Relaxed structures from a DFT study of interstitial As in SiC (P63mc); 4H polytype

They can include metastable forms, forms that only their symmetry keeps from distorting, and reference structures, such as a clean host or a free molecule. Many lattices were held, and may come from another functional.

A supercell with the defect (1 As, 36 C and 36 Si atoms, charge +5), relaxed in r2SCAN:
73
Lattice="9.228 0 0 4.614 7.9917 0 0 0 10.0714" pbc="T T T"
As 0.015 0.008 0.001
Si 10.774 2.68 0.002
Si 7.709 7.989 0.002
Si 10.764 6.214 1.262
C 0.032 0.017 1.922
C 3.061 0.016 1.882
C 1.545 2.642 1.882
C 4.612 2.662 1.876
C 7.704 2.661 1.876
C 6.158 5.34 1.876
C 9.277 5.355 1.867
C 12.266 5.36 1.864
C 10.775 7.941 1.864
Si 3.082 1.778 2.543
Si 6.155 1.822 2.539
Si 4.657 4.419 2.539
Si 7.663 4.423 2.539
Si 9.237 1.801 2.555
Si 6.179 7.098 2.555
Si 10.771 4.285 2.655
Si 9.097 7.184 2.655
Si 12.427 7.173 2.665
C 3.08 1.777 4.416
C 6.159 1.77 4.402
C 9.236 1.778 4.421
C 4.612 4.447 4.402
C 7.705 4.448 4.402
C 6.158 7.109 4.421
C 10.772 4.435 4.464
C 9.228 7.11 4.464
C 12.318 7.111 4.47
Si 4.615 2.663 5.03
Si 7.699 2.666 5.03
Si 6.159 5.333 5.03
Si 0.031 0.017 5.065
Si 3.062 0.018 5.065
Si 6.155 0.017 5.061
Si 1.548 2.641 5.065
Si 3.093 5.32 5.061
Si 9.223 5.324 5.062
C 0.014 0.007 6.94
C 3.077 0.006 6.933
C 6.156 0.006 6.948
C 1.545 2.66 6.933
C 4.625 2.669 6.907
C 7.692 2.672 6.906
C 3.084 5.328 6.948
C 6.161 5.324 6.906
C 9.232 5.329 6.948
Si 1.551 0.895 7.534
Si 4.604 0.906 7.519
Si 7.707 0.908 7.496
Si 3.088 3.532 7.519
Si 9.231 3.535 7.52
Si 6.157 3.554 7.528
Si 4.641 6.219 7.496
Si 7.678 6.225 7.52
Si 10.771 6.218 7.489
C 1.572 0.907 9.445
C 4.59 0.913 9.422
C 7.698 0.928 9.413
C 3.087 3.517 9.423
C 9.233 3.521 9.424
C 6.155 3.552 9.433
C 4.653 6.201 9.412
C 7.666 6.234 9.425
C 10.775 6.22 9.502
Si 6.136 0.147 9.936
Si 3.197 5.239 9.936
Si 9.1 5.253 9.926
Si 4.629 2.672 10.063
Si 7.685 2.696 10.066
Si 6.179 5.305 10.066

A supercell with the defect (1 As, 128 C and 128 Si atoms, charge +5), relaxed in r2SCAN:
257
Lattice="12.304 0 0 6.152 10.6556 0 0 0 20.1428" pbc="T T T"
Si 13.847 2.693 0
Si 9.256 10.645 0
Si 15.37 8.873 1.263
C 0.035 0.02 1.923
C 3.078 0.004 1.882
C 6.123 0.021 1.877
C 1.543 2.664 1.882
C 4.612 2.663 1.881
C 7.688 2.657 1.877
C 10.77 2.656 1.878
C 3.08 5.291 1.877
C 6.144 5.33 1.877
C 9.23 5.329 1.879
C 12.317 5.332 1.878
C 7.685 7.999 1.878
C 10.776 8.001 1.878
C 13.887 8.018 1.863
C 16.874 8.024 1.86
C 15.386 10.601 1.86
Si 3.082 1.779 2.536
Si 6.138 1.801 2.539
Si 9.226 1.84 2.546
Si 4.628 4.415 2.539
Si 7.701 4.446 2.533
Si 13.835 4.421 2.54
Si 10.763 4.452 2.534
Si 6.206 7.071 2.546
Si 9.236 7.096 2.534
Si 12.258 7.077 2.543
Si 10.747 9.771 2.54
Si 12.322 1.825 2.554
Si 7.742 9.759 2.554
Si 15.38 6.932 2.653
Si 17.041 9.839 2.663
Si 13.694 9.854 2.653
C 3.08 1.779 4.415
C 6.154 1.78 4.416
C 9.232 1.771 4.405
C 12.31 1.779 4.421
C 4.618 4.44 4.416
C 7.695 4.443 4.41
C 10.771 4.443 4.411
C 13.848 4.441 4.417
C 6.15 7.111 4.405
C 9.233 7.108 4.41
C 12.316 7.111 4.405
C 7.695 9.772 4.421
C 10.769 9.773 4.417
C 15.385 7.097 4.458
C 13.838 9.776 4.458
C 16.929 9.775 4.463
Si 0.032 0.019 5.089
Si 3.082 0.01 5.063
Si 6.126 0.021 5.086
Si 9.228 0.021 5.086
Si 1.549 2.665 5.063
Si 4.613 2.664 5.061
Si 7.684 2.671 5.057
Si 10.774 2.673 5.059
Si 3.08 5.295 5.086
Si 6.155 5.32 5.057
Si 9.231 5.33 5.055
Si 12.308 5.322 5.057
Si 4.632 7.982 5.086
Si 7.701 7.995 5.059
Si 10.763 7.999 5.057
Si 13.831 7.986 5.083
C 0.006 0.003 6.942
C 3.079 0.002 6.931
C 6.151 0.004 6.941
C 9.23 0.003 6.937
C 1.541 2.665 6.931
C 4.616 2.665 6.93
C 7.694 2.665 6.925
C 10.767 2.665 6.925
C 3.079 5.325 6.941
C 6.155 5.331 6.925
C 9.231 5.33 6.924
C 12.307 5.331 6.924
C 4.618 7.992 6.937
C 7.691 7.992 6.925
C 10.77 7.993 6.924
C 13.844 7.993 6.936
Si 1.545 0.892 7.577
Si 4.611 0.892 7.577
Si 7.688 0.894 7.576
Si 10.77 0.894 7.576
Si 3.078 3.547 7.577
Si 6.153 3.552 7.567
Si 9.229 3.555 7.566
Si 12.306 3.553 7.567
Si 4.619 6.211 7.576
Si 7.693 6.215 7.566
Si 10.766 6.216 7.566
Si 13.841 6.212 7.575
Si 6.159 8.88 7.576
Si 9.23 8.88 7.567
Si 12.3 8.881 7.575
Si 15.381 8.88 7.576
C 6.153 3.552 9.449
C 9.228 3.552 9.448
C 12.304 3.552 9.449
C 7.69 6.215 9.448
C 10.767 6.216 9.448
C 9.228 8.879 9.449
C 1.539 0.888 9.455
C 4.614 0.888 9.455
C 7.69 0.888 9.454
C 10.766 0.888 9.454
C 3.076 3.551 9.455
C 4.615 6.215 9.454
C 13.842 6.215 9.453
C 6.153 8.879 9.454
C 12.304 8.879 9.453
C 15.38 8.879 9.454
Si 0.002 0.001 10.076
Si 3.078 0 10.076
Si 6.153 0.001 10.076
Si 9.229 0.002 10.076
Si 1.539 2.665 10.076
Si 4.616 2.665 10.076
Si 7.692 2.666 10.074
Si 10.767 2.666 10.074
Si 3.077 5.327 10.076
Si 6.155 5.328 10.074
Si 9.23 5.328 10.071
Si 12.304 5.328 10.074
Si 4.616 7.991 10.076
Si 7.693 7.991 10.074
Si 10.767 7.991 10.074
Si 13.842 7.992 10.076
C 0.002 0.001 11.961
C 3.078 0.001 11.959
C 6.154 0.001 11.961
C 9.23 0.001 11.962
C 1.54 2.665 11.959
C 4.617 2.665 11.959
C 7.692 2.665 11.959
C 10.768 2.666 11.959
C 3.078 5.329 11.961
C 6.155 5.329 11.959
C 9.23 5.329 11.955
C 12.306 5.33 11.958
C 4.616 7.993 11.962
C 7.692 7.992 11.959
C 10.769 7.992 11.958
C 13.844 7.993 11.961
Si 3.079 1.778 12.579
Si 6.155 1.779 12.578
Si 9.231 1.779 12.577
Si 12.307 1.779 12.577
Si 4.618 4.441 12.578
Si 7.694 4.443 12.576
Si 10.768 4.443 12.576
Si 13.844 4.442 12.577
Si 6.156 7.105 12.577
Si 9.232 7.104 12.576
Si 12.307 7.105 12.578
Si 15.383 7.105 12.577
Si 7.694 9.769 12.577
Si 10.768 9.769 12.577
Si 13.844 9.77 12.577
Si 16.921 9.77 12.577
C 3.081 1.779 14.479
C 6.156 1.781 14.478
C 9.232 1.78 14.482
C 12.308 1.781 14.478
C 4.62 4.442 14.477
C 7.696 4.444 14.475
C 10.769 4.445 14.474
C 13.845 4.443 14.477
C 6.157 7.106 14.482
C 9.234 7.105 14.474
C 12.309 7.107 14.482
C 15.384 7.106 14.483
C 7.696 9.77 14.478
C 10.77 9.77 14.477
C 13.845 9.771 14.483
C 16.922 9.771 14.484
Si 0.009 0.005 15.069
Si 3.082 0.003 15.08
Si 6.15 0.006 15.076
Si 9.229 0.004 15.069
Si 1.543 2.668 15.08
Si 4.617 2.666 15.084
Si 7.691 2.671 15.079
Si 10.77 2.673 15.075
Si 3.08 5.323 15.076
Si 6.158 5.326 15.079
Si 9.232 5.33 15.082
Si 12.305 5.328 15.079
Si 4.618 7.991 15.069
Si 7.699 7.991 15.075
Si 10.766 7.993 15.079
Si 13.843 7.993 15.074
C 0.007 0.004 16.988
C 3.081 0 16.986
C 6.148 0.005 16.982
C 9.228 0.005 17.005
C 1.541 2.668 16.986
C 4.617 2.665 16.988
C 7.692 2.672 16.981
C 10.768 2.675 16.979
C 3.078 5.322 16.981
C 6.16 5.325 16.981
C 9.232 5.33 16.985
C 12.302 5.327 16.982
C 4.618 7.989 17.005
C 7.7 7.988 16.979
C 10.765 7.991 16.982
C 13.842 7.991 17.006
Si 10.779 0.909 17.546
Si 6.177 8.88 17.546
Si 15.38 8.879 17.524
Si 1.553 0.896 17.571
Si 4.611 0.894 17.599
Si 7.669 0.906 17.572
Si 3.08 3.546 17.599
Si 6.151 3.551 17.599
Si 9.227 3.559 17.596
Si 12.307 3.555 17.596
Si 4.62 6.188 17.572
Si 7.696 6.211 17.596
Si 10.765 6.215 17.599
Si 13.84 6.192 17.574
Si 9.232 8.881 17.596
Si 12.283 8.89 17.574
C 1.57 0.906 19.499
C 4.61 0.891 19.509
C 7.656 0.915 19.491
C 10.768 0.933 19.479
C 3.078 3.546 19.509
C 6.147 3.548 19.508
C 9.225 3.553 19.507
C 12.308 3.551 19.508
C 4.62 6.171 19.491
C 7.689 6.212 19.507
C 10.766 6.215 19.509
C 13.839 6.177 19.492
C 6.191 8.857 19.479
C 9.23 8.882 19.508
C 12.27 8.896 19.492
C 15.384 8.881 19.575
Si 9.203 0.152 20.002
Si 4.733 7.893 20.002
Si 13.699 7.909 19.991
As 0.017 0.009 20.135
Si 6.132 0.012 20.128
Si 4.615 2.664 20.136
Si 7.681 2.695 20.131
Si 10.769 2.722 20.137
Si 3.076 5.303 20.128
Si 6.175 5.304 20.131
Si 9.232 5.33 20.132
Si 12.285 5.314 20.13
Si 7.742 7.965 20.137
Si 10.745 7.982 20.13

A supercell with the defect (1 As, 36 C and 36 Si atoms, charge +5), relaxed in HSE06 with r2SCAN's correction to the forces for the k-mesh:
73
Lattice="9.2062 0 0 4.6031 7.9728 0 0 0 10.0483" pbc="T T T"
Si 10.737 6.198 1.252
C 0.033 0.019 1.905
C 3.055 0.017 1.87
C 1.543 2.636 1.87
C 4.602 2.656 1.864
C 7.687 2.656 1.864
C 6.144 5.329 1.864
C 9.257 5.343 1.855
C 12.237 5.349 1.852
C 10.751 7.922 1.852
Si 3.079 1.778 2.53
Si 6.145 1.819 2.525
Si 9.219 1.8 2.542
Si 4.648 4.413 2.525
Si 7.65 4.417 2.525
Si 6.168 7.085 2.542
Si 10.75 4.278 2.643
Si 9.08 7.171 2.643
Si 12.403 7.161 2.652
C 3.081 1.781 4.398
C 6.152 1.772 4.384
C 9.222 1.781 4.403
C 4.609 4.445 4.384
C 7.695 4.445 4.383
C 10.755 4.433 4.448
C 6.152 7.1 4.403
C 9.214 7.101 4.448
C 12.296 7.102 4.455
Si 0.036 0.022 5.047
Si 3.059 0.024 5.046
Si 6.145 0.023 5.044
Si 1.549 2.64 5.046
Si 4.609 2.663 5.01
Si 7.685 2.665 5.01
Si 3.091 5.313 5.044
Si 6.149 5.325 5.01
Si 9.206 5.317 5.045
C 0.017 0.009 6.918
C 3.072 0.008 6.91
C 6.144 0.007 6.928
C 1.544 2.656 6.91
C 4.617 2.665 6.883
C 7.676 2.668 6.882
C 3.079 5.317 6.928
C 6.149 5.313 6.882
C 9.212 5.318 6.928
Si 1.548 0.892 7.51
Si 4.592 0.904 7.494
Si 7.689 0.906 7.473
Si 3.08 3.523 7.494
Si 6.142 3.545 7.504
Si 9.209 3.526 7.496
Si 4.63 6.204 7.472
Si 7.659 6.21 7.496
Si 10.745 6.203 7.469
C 1.562 0.9 9.417
C 4.573 0.909 9.393
C 7.679 0.92 9.385
C 3.075 3.504 9.393
C 6.135 3.541 9.403
C 9.207 3.508 9.395
C 4.638 6.188 9.384
C 7.643 6.217 9.395
C 10.744 6.202 9.475
Si 6.121 0.147 9.903
Si 3.189 5.227 9.903
Si 9.076 5.24 9.893
As 0.018 0.01 10.04
Si 4.617 2.665 10.033
Si 7.665 2.689 10.035
Si 10.747 2.673 10.042
Si 6.162 5.293 10.035
Si 7.689 7.97 10.042

A supercell with the defect (1 As, 36 C and 36 Si atoms, charge +5), relaxed in PBEsol with r2SCAN's correction to the forces for the k-mesh:
73
Lattice="9.2371 0 0 4.6185 7.9995 0 0 0 10.0796" pbc="T T T"
Si 10.773 6.219 1.255
C 0.036 0.02 1.916
C 3.064 0.018 1.874
C 1.549 2.643 1.874
C 4.618 2.665 1.869
C 7.714 2.664 1.87
C 6.165 5.347 1.87
C 9.285 5.359 1.862
C 12.282 5.365 1.859
C 10.787 7.953 1.859
Si 3.09 1.784 2.537
Si 6.165 1.824 2.532
Si 4.663 4.428 2.532
Si 7.677 4.432 2.532
Si 9.25 1.806 2.55
Si 6.19 7.108 2.55
Si 10.786 4.292 2.653
Si 9.11 7.195 2.653
Si 12.445 7.185 2.663
C 3.092 1.788 4.412
C 6.173 1.779 4.398
C 9.254 1.788 4.418
C 4.625 4.46 4.398
C 7.721 4.461 4.398
C 6.173 7.124 4.418
C 10.791 4.448 4.466
C 9.246 7.125 4.466
C 12.338 7.126 4.474
Si 4.625 2.672 5.025
Si 7.711 2.675 5.024
Si 6.17 5.343 5.024
Si 0.037 0.023 5.063
Si 3.069 0.024 5.061
Si 6.166 0.024 5.061
Si 1.554 2.649 5.061
Si 3.102 5.331 5.061
Si 9.237 5.335 5.062
C 0.017 0.009 6.94
C 3.083 0.008 6.931
C 1.549 2.665 6.932
C 4.633 2.674 6.904
C 7.701 2.677 6.903
C 6.17 5.33 6.903
C 6.165 0.008 6.95
C 3.09 5.334 6.95
C 9.243 5.335 6.951
Si 1.553 0.895 7.534
Si 4.608 0.908 7.516
Si 7.714 0.91 7.495
Si 3.091 3.535 7.517
Si 9.24 3.537 7.518
Si 6.163 3.557 7.526
Si 4.647 6.224 7.495
Si 7.684 6.231 7.518
Si 10.782 6.223 7.494
C 1.57 0.905 9.445
C 4.585 0.913 9.42
C 7.703 0.927 9.41
C 3.085 3.512 9.42
C 9.238 3.517 9.423
C 6.156 3.552 9.431
C 4.656 6.206 9.41
C 7.666 6.239 9.423
C 10.78 6.223 9.498
Si 6.14 0.149 9.933
Si 3.2 5.243 9.933
Si 9.105 5.257 9.923
As 0.017 0.01 10.072
Si 4.632 2.675 10.065
Si 7.69 2.699 10.067
Si 10.783 2.682 10.074
Si 6.183 5.31 10.067
Si 7.714 7.997 10.074
